Calculated properties

## YScCuAg (space group P4mm, #99)
GGA-PBEsol results
wavenumber of the lowest-lying optical phonon at the Brillouin zone centre (negative if imaginary): 98.87 1/cm
ρ_ph(300 K) along c: 41.66 μΩ cm
λ_ep: 0.394
electronic mean free path ℓ at 300 K: 4.942 nm

## beta-Be₃N₂
PET-OMAD-S (machine-learned potential) results
second-order elastic constant C44: 169.2 GPa
Voigt-Reuss-Hill Poisson ratio ν_VRH: 0.188
longitudinal sound speed in the polycrystalline material: 12.94 km s⁻¹
polycrystalline shear wave velocity: 8.020 km s⁻¹
θ_D^el: 1391 K

## WRu₂Ni (space group P4/mmm, #123), -2% [001] uniaxial strain
optB86b-vdW results
volume: 13.3 Å^3/atom

## Mg₂SnGeN₄ (space group Pmn2₁, #31)
r²SCAN results
electron effective mass m*: 0.20 mₑ

## YLuAl2O6 (space group R-3), on the lattice of YScAl2O6
GGA-PBEsol results
low-frequency dielectric constant: 16.1

## Au₂SnSSe₂ (space group Cmc2₁, #36), at the lattice parameters of Ag₂SnSSe₂
r2SCAN0 results
remark: doubtful
calculated band-gap energy: 1.11 eV

## FrNa2AsS4 (space group I-42m), +2.25% biaxial strain in the (100) plane, other dimensions held
r²SCAN results
wavenumber of the lowest-lying optical phonon at the Brillouin zone centre (negative if imaginary): 44.08 1/cm
one-third of the trace of the high-frequency dielectric tensor: 3.469
long-wavelength refractive index n_∞ averaged over polarisation directions: 1.863

## W2IrCu (space group Cmmm)
BEEF-vdW results
calculated band-gap energy: 0.00 eV

## In₂Ga₂AlP₅ (space group I4̄m2, #119)
GGA-PBEsol results
electron effective mass m*: 0.14 mₑ

## Ta4Pd5Pt (space group Cmmm)
r²SCAN results
average distance between Pt and its 12 nearest neighbours: 2.837 angstrom

## CdAlSbSe (space group R3m, #160)
optB86b-vdW results
volume: 29.3 Å^3/atom

## TiNbSi₂ (space group Immm, #71)
rev-vdW-DF2 results
calculated band-gap energy: 0.00 eV

## MgZn5S2Se2Te2 (space group C2)
GGA-PBEsol results
longitudinal sound speed in the polycrystalline material: 4.381 km s⁻¹
polycrystalline shear wave velocity: 2.281 km s⁻¹
θ_D^el: 265.0 K

## Al7P2As4Sb (space group R3m)
r2SCAN+D3(BJ) results
volume: 22.7 Å^3/atom

## PtRh₃Cu₂Al₆ (space group I4mm, #107)
PET-OMAD-S (machine-learned potential) results
volume: 13.2 Å^3/atom

## Cs2KRbAu2P2 (space group Pm), at 8 GPa
GW (G0W0@r2SCAN) results
calculated E_g^dir: 1.367 eV